Task: estimate the rev-vdW-DF2 result for the band of the Si-O stretch of OH bonded to Si (mixed with the motion of the slab's own bonds; one mode per cell) at the reacting site after the step Mo(CO)6 → Mo(CO)5* + CO on hydroxylated (101) face of α-cristobalite SiO2 with 4.9 OH nm⁻² present as single silanols (cell covering 1.6 square nanometres) (remark: the product may have lower forms).
Answer: average length of the stretching bonds 1.632 Å